Calculated properties

Au4GaSb in R3; DFT (PBEsol); heat of formation: 0.00 eV atom⁻¹